Calculated properties

## ordered HgSe₀.₅S₀.₅ (space group Pna2₁, orthorhombic)
HSE06 with spin-orbit coupling results
Weyl node separation (nodes closest to E_F, HSE06): 0.00 Å⁻¹
log10 of the conduction electron concentration in cm⁻³ at 300 K (HSE06): 17.3

## RaSn₂ (space group P-3m1, trigonal)
HSE06 with spin-orbit coupling results
Weyl node separation (nodes closest to E_F, HSE06): 0.00 Å⁻¹
log10 of the conduction electron concentration in cm⁻³ at 300 K (HSE06): 18.6